DFT results

| Compound | Space group | System | Method | Remark | Result | experiment |
|---|---|---|---|---|---|---|
| NaLa$_{5}$H$_{5}$S$_{4}$ | R3m | - | DFT (r2SCAN) | - | V/N 20.0 Å³ per atom | - |
| NaCl-type mercuric oxide | - | - | DFT-PBE | - | net magnetization 0.00 μB per atom | - |
| gamma-germanium selenide | - | - | r2SCAN+D4 | - | exfoliation energy (E$_{exf}$) 24.4 meV/Å² | - |
| ThNiCuGe$_{2}$ | P4/nmm | - | DFT (r2SCAN) | - | V/N 17.1 Å³ per atom | - |
| Rb$_{2}$NbVO$_{6}$ | Pmc2$_{1}$ | - | DFT (r2SCAN) | - | net magnetization 0.00 μB per atom | - |
| Sc$_{3}$Si$_{5}$–Si junction (P fraction 1/3 in atomic layer 1, doping density N = 3 × 10²⁰ cm⁻³) | - | - | r2SCAN | - | n-type barrier height φ$_{Bn}$ -0.135 eV; energy depth of E$_{F}$ within the slab's own electronic bands 0.13 eV; log₁₀ ρ$_{c}$ (n-type) -9.48 Ω cm² | - |
| Th4C3O | Pm-3m | - | DFT (r2SCAN) | - | net magnetization 0.00 μB per atom | - |
| K$_{2}$Au$_{2}$ZrTe$_{4}$ | C222 | - | r2SCAN+rVV10 | - | V/N 32.0 Å³ per atom | - |
| ThOS | P4/nmm | - | r2SCAN+rVV10 | - | density 8.77 g/cm³; E$_{compound}$ − E$_{competing}$ phases -120 meV/atom; cohesive energy E$_{c}$ 7.50 eV atom⁻¹ | density = 8.78 g/cm³ (PbFCl type, X-ray density) |
| Si with 5×10¹⁶ cm⁻³ Bi at −0.2% strain | - | - | effective-mass theory with HSE06 parameters and dopant level | the next with an even envelope | energy gap to the next level 18.9 meV | - |
| CuTa$_{3}$O$_{8}$ | C2/c | N on the O site (NO) | r2SCAN, against HSE06's band edges | - | dopant acceptor level above the VBM 0.33 eV; energy separation between the deepest defect level and the nearest band edge 0.33 eV | - |
| Nb6VS8 | P2/m | - | DFT (r2SCAN) | - | E$_{f}$ -1.22 eV atom⁻¹ | - |